amorphous SiO2 surface at a coverage of 4.1 Si-CH3 groups per nm², surface O atom (bonded to 2 Si, and to Zr of the adsorbate; 1.5 Å below the adsorbate-free surface's top heavy atom; one of 2 alike) beside intact adsorbed ZrCl4, adsorbed at an areal density of 0.69/nm² by r²SCAN ΔSCF on r²SCAN+rVV10 geometries (remark: its lab check passed, but had no case like this; one small patch, and a learned potential made the glass; at best metastable, as a reacted form is lower) => O 1s BE (vs. E_vac of the adsorbate-free surface, one-point calibration to experiment) 537.77 eV, O 1s relative binding energy (substrate line set to zero) 0.43 eV, initial-state component of the O 1s binding energy shift with respect to the substrate line 0.58 eV, final-state relaxation term in BE(O 1s) − BE(substrate O 1s) -0.15 eV
a-Al2O3 (7.2 OH/nm²), O atom (in CO2; bonded to C, and to Al of the surface) of reacted CO2 (turned into CHO3 (with OH from the slab, on Al)), adsorbed at an areal density of 0.90/nm² by HSE06 ΔSCF on r²SCAN+rVV10 geometries (remark: one small patch, and a learned potential made the glass; the surface is metastable, as it has a lower form; other products may be lower) => O 1s BE (vs. E_vac of the adsorbate-free surface, one-point calibration to experiment) 537.70 eV, O 1s relative binding energy (substrate line set to zero) 1.71 eV